Simulation summary

Task: estimate the HSE06 ΔSCF on r²SCAN+rVV10 geometries result for a C atom (in a molecule with no bond to the surface; bonded to O and 2 C; one of 2 alike) of intact adsorbed acetylacetone (enol) on α-cristobalite SiO2(101) with 2.4 OSiMe3 and 2.4 OH per nm² (coverage 0.61 per nm²) (remark: not checked against measurements; one of several forms of this termination; at best metastable, as a reacted form is lower).
Answer: core-level C 1s binding-energy shift (relative to C bonded to O and 2 C in gaseous Hacac, 1.25, 1.43 and 1.50 Å from its heavy neighbours) -0.45 eV